formula & case & method & remark & result \\
\hline
gas-phase ion-pair formation e⁻ + TeH(OMe) → Te(OMe)⁺ + H⁻ + e⁻ & - & B2GP-PLYP-D3(BJ)//ωB97X-D3(BJ) & not checked against measurements & thermodynamic threshold energy at 0 K 10.24 eV \\
O vacancy with extra NH, near the a-SiO2/a-InGaZnO4 interface & within non-crystalline InGaZnO4, 1.3 Å from interface no. 1 & HSE & one site in one model; the passivant doesn't stay bonded at the defect & net magnetic moment (spin only) in charge state +2 0.00 Bohr magnetons \\
F atom elimination from WH2F4 upon gas-phase electron capture to leave the WH2F3⁻ anion & - & r²SCAN-D4//ωB97X-D3(BJ) & not checked against measurements; a ground state's spin is unsure & thermodynamic threshold energy at 0 K 3.08 eV \\
amorphous Ga2O3 & O atom (neighbours Ga at 1.76 Å (which has 4 O), Ga at 1.84 Å (4 O), Ga at 2.31 Å (5 O); 2.77 Å from the defect) at an O vacancy (charge +2; the missing O was bonded to 3 Ga; nearest metals Ga at 2.1 Å, Ga at 2.4 Å, Ga at 3.0 Å, Ga at 3.2 Å and Ga at 3.5 Å), 1 eV broadening, energy scale calibrated to ZnO's measured peak & r²SCAN with half a core hole & such values missed their lab check; a learned potential made the glass; the structure isn't a minimum in HSE06; includes a lasting rearrangement of the glass & rising-edge energy at 0.25 Mb in the O K-edge absorption spectrum 532.28 eV; centroid energy of the O K-edge absorption spectrum between 528 and 548 eV 539.26 eV; energy of the 1st of 2 peaks in the oxygen K-edge X-ray absorption spectrum 534.9 eV; O K-edge XAS peak position (peak 2 of 2) 539.7 eV \\
heavily doped β-Ga2O3 (C2/m) in which Ti occupies 2.5% of the Ga positions (N_Ti = 9.5×10²⁰ cm⁻³) & neutral dopant in a periodic supercell, site coordinated by 6 O, undoped r2SCAN lattice parameters, without SOC & LAK on r²SCAN geometries & not checked against measurements & computed band gap of the pristine host 3.245 eV \\
low-cristobalite SiO2 (101) facet terminated by single silanols at 4.9/nm² & reacted N,N'-dimethyl-2,4-pentanediimine (enamine) (turned into C7H15N2 (with H from the slab, with no bond to the surface)), adsorbate coverage of 0.61 per nm² & r²SCAN on r²SCAN+rVV10 geometries & other products may be lower & ΔE_vac relative to the adsorbate-free surface -0.93 eV \\
amorphous InZnO_x (In/Zn = 1/1) & In atom (neighbours O at 2.08, 2.12, 2.12, 2.13 and 2.25 Å; nearest metal In at 3.20 Å; 4.37 Å from the defect) at an O vacancy (charge +1; the missing O was bonded to 3 In; nearest metals In at 2.2 Å, In at 2.2 Å, In at 2.4 Å, Zn at 3.2 Å and Zn at 3.4 Å) & LAK on r²SCAN geometries & a learned potential made the glass; it may ionize in a larger cell; this form is never the stable one in HSE06 & s-projected atomic spin population (PAW sphere) 0.003 electrons; p contribution to the atom's net spin in its projector augmented-wave (PAW) sphere 0.001 electrons; d contribution to the atomic spin moment inside the PAW sphere 0.001 electrons \\
GaF3(01-12) (5-fold-coordinated site) & reaction Ga(HCOO)* + 2 F* → Ga vacancy + GaF2(HCOO)(g) at a top Ga atom (originally bonded to 5 F), 2.01 nm² surface cell & ωB97M-V//r²SCAN+rVV10 & not checked against measurements & etch product desorption energy 5.25 eV \\
the gas-phase reaction [MoEt4]2 → 2 MoEt4 & - & ωB97M(2)//PBE0-D3(BJ) & not checked against measurements; a ground state's spin is unsure; the dimer is a loose pair & dissociation enthalpy ΔH at 298 K 19.7 kJ mol⁻¹ \\
reactant complex of the gas-phase protolysis Ir(EtCp)(cod) + HI → Ir(cod)I + EtCpH & singlet; EtCpH: 1-ethylcyclopentadiene, cod: 1,5-cyclooctadiene & r²SCAN-D4//ωB97X-D3(BJ) & not checked against measurements & enthalpy relative to the separated reactants at 298 K -29.6 kJ mol⁻¹ \\
(100)-oriented Si0.5Ge0.5 in the 2×1 dimer reconstruction with one chemisorbed H at every dimer atom & C atom (in C7H7O; bonded to 2 H, O and C) of reacted benzaldehyde (turned into C7H7O (with H from the slab, on Si)), adsorbate coverage of 0.82 per nm² & HSE06 ΔSCF on r²SCAN+rVV10 geometries & its lab check passed, but had no case like this; one random arrangement of the alloy; other products may be lower & C 1s core-level binding energy (CLBE, from the surface's pre-adsorption vacuum level, aligned to one measured peak) 291.15 eV \\
w-AlN with 6.25% O on the anion sublattice and 2.08% compensating vacancies on the cation sublattice & (0001)-oriented film, +1% biaxial strain, Al47N45O3 supercell & r²SCAN+rVV10 & - & average effective coordination number of Al 4.0; mean interatomic distance from Al to its bonded neighbors 1.892 Å; average effective coordination number of N 4.0; mean interatomic distance from N to its bonded neighbors 1.895 Å; average effective coordination number of O 3.0; mean interatomic distance from O to its bonded neighbors 1.824 Å \\